When an O atom (bonded to 1 In and 2 Ga; 2.78 Å from the defect) at interstitial H (charge -1; as H on metal; nearest metals Ga at 1.5 Å and In at 3.3 Å) in reduced-density amorphous InGaZnO4 (ρ = 4.75 g cm⁻³) is calculated with HSE06 on r2SCAN geometries (remark: such values missed their lab check; a learned potential made the glass; usually not the lowest form at this charge), the ¹⁷O NMR quadrupolar coupling parameter C_Q is 5.51 MHz.